First-principles data

- NiAs-type NiBi: r2SCAN meta-GGA volume per atom 19.2 Å³/atom
- Mn<sub>2</sub>C in Pbcn: r2SCAN meta-GGA mass density 6.43 g/cm^3, E<sub>hull</sub> (compound itself excluded from the hull) 25 meV per atom, atomisation energy per atom 4.74 eV atom⁻¹, N(E<sub>F</sub>) 0.52 per eV per atom
- Ca<sub>2</sub>AuSb in Fm-3m: r2SCAN meta-GGA shear modulus of elasticity 29 GPa, elastic modulus 73 GPa
- Ta<sub>2</sub>Fe<sub>3</sub>Co<sub>4</sub>Pd<sub>9</sub> in P4/mmm: r2SCAN meta-GGA volume per atom 13.8 Å³/atom
- K2NiF4-type Ca<sub>2</sub>GeO<sub>4</sub>: r2SCAN meta-GGA shear modulus of elasticity 96 GPa, elastic modulus 239 GPa
- GaSi<sub>2</sub>As in Pmn2<sub>1</sub>: r2SCAN meta-GGA B<sub>0</sub> 83 GPa
- G-phase Zr<sub>6</sub>Pd<sub>16</sub>Si<sub>7</sub>, (111) slab: r2SCAN meta-GGA surface energy per unit area 1.87 J m-2
- Sr<sub>2</sub>Ca<sub>5</sub>Zn<sub>2</sub>As<sub>2</sub>Se<sub>6</sub> in P3m1: r2SCAN+rVV10 net spin moment 0.00 μ_B/atom
- BaSrSi<sub>2</sub>N<sub>4</sub> in Cmc2<sub>1</sub>: r2SCAN+rVV10 formation energy from the elements -1.44 eV atom⁻¹
- Sr<sub>5</sub>Ta<sub>6</sub>O<sub>20</sub> in P2<sub>1</sub>: r2SCAN+rVV10 area-averaged γ of the equilibrium crystal shape (ECS) 1.10 J m-2, relative area of the most exposed facet family in the Wulff construction 49 %, flatness of the crystal's equilibrium form 1.84
- Na<sub>2</sub>ZnSn<sub>2</sub>As<sub>4</sub> in P-4m2: r2SCAN+rVV10 volume per atom 24.8 Å³/atom
- Mn<sub>4</sub>Cr<sub>6</sub>Si<sub>2</sub>Te<sub>15</sub> in P31m: r2SCAN+rVV10 highest magnetic moment on any atom 4.25 μ_B, magnetic polarization J 0.34 T, magnitude of the spin polarisation P at the Fermi energy 100 %, FM stabilisation energy against the most favourable competing order -20 meV per magnetic atom